HSE06 gives SnGeTiO$_6$ (P312) a calculated minimum direct energy gap of 4.279 eV.